DFT results

When a complex of a vacancy on the Ga sublattice and the H interstitial (V_Ga–Hᵢ) in hexagonal GaN (charge 0, spin 1, about Cs symmetry, nucleus: Ga with 4 N at 1.93 to 1.95 Å, 1.93 Å from the atom with the most spin, mean of 2 alike, the lower in isotropic coupling's size of 2 such) is calculated with HSE06 (remark: the isotropic part lacks core polarization), the smallest-magnitude principal value of the ⁶⁹Ga hyperfine tensor is -49.6 MHz, the middle principal value of A(⁶⁹Ga) by magnitude is -50.6 MHz and the ⁶⁹Ga A-tensor eigenvalue of largest magnitude is -51.1 MHz.